DFT results

With PBEsol, we obtain for the band of the rock of NH2 bonded to Si (one mode per cell) at the reacting site after the step N-H* + SiMe2(NMe2)2 → N-SiMe2(NMe2)* + HNMe2 on β-Si3N4(0001) with 6.0 NH2 and 6.0 NH per nm² (1.5 nm² cell) (remark: not checked against measurements; the product may have lower forms; rough, from few k-points) an IR intensity per cell summed over both in-plane directions of 100 km/mol. Calculations on the gas-phase reaction InMe2(dmp) + HF → InMe2F + NMe2Pr (dmp: 3-dimethylaminopropyl) with r2SCAN-D4//PBE0-D3(BJ) (remark: not checked against measurements) yield a ΔH_298K for the reaction of -59.1 kJ/mol. With scalar-relativistic Hartree-Fock, we obtain for an isolated pair of neutral Al and In atoms (lowest electronic state found, head-on collision, by centre-of-mass energy) (remark: not checked against measurements) a r_min at 1 eV of 2.121 Å, a r_min at 3 eV of 1.922 Å, a r_min at 10 eV of 1.624 Å, a r_min at 30 eV of 1.316 Å, a r_min at 100 eV of 1.019 Å and a r_min at 300 eV of 0.783 Å. With r2SCAN-D4//ωB97X-D3(BJ), we obtain for electron-impact ion-pair formation from gas-phase ReOF3 giving ReOF2⁺ and F⁻ (remark: not checked against measurements; a ground state's spin is unsure) a minimum energy thermochemically required for the reaction at 0 K of 10.50 eV. Calculations on Si3Ge (P-4m2) doped with tin to 1.9×10²⁰ cm⁻³ (1.56% of the germanium sites) (ordered alloy, periodic array of neutral dopants, at the undoped r2SCAN lattice, no spin-orbit coupling) with LAK on r2SCAN geometries (remark: not checked against measurements) yield an electron–dopant coupling strength (RMS matrix element × cell volume, Δk = 0.40 Å⁻¹, 0.20 eV from the CB edge) of 2 eV Å³. Calculations on a C atom (bonded to 3 H and Si; one of 3 alike) of intact adsorbed SiHMe3 on Ru(0001), with a quarter layer of O in hcp hollows (2×2) (coverage 0.99 per nm²) with r2SCAN+rVV10 (remark: at best metastable, as a reacted form is lower) yield a bond length d(C-H) of 1.09 Å, a bond length d(C-Si) of 1.85 Å and a height relative to the topmost heavy atom of the surface before adsorption of 2.5 Å. Calculations on Mo(NH2)Br4* → Mo(NH)Br4* + H* on the Mo/N-terminated β-Mo2N(001) surface with rev-vdW-DF2 yield a N–H distance in the transition state, breaking bond of 1.38 Å, a modulus of the imaginary harmonic frequency of the transition structure on a rigid slab of 1288 cm⁻¹, a net atomic Bader charges summed over the adsorbate in the transition state of -1.32 e and an E_ZPE(TS) − E_ZPE(IS) of -0.21 eV. With scalar-relativistic r2SCAN, we obtain for a pair of neutral Rb and Cs atoms in vacuum (lowest electronic state found, spin-unrestricted) a net unpaired electron count at an internuclear distance of 3.25 Å of 0.00, a net unpaired electron count at an internuclear distance of 3.5 Å of 0.00 and a net unpaired electron count at an internuclear distance of 3.75 Å of 0.00.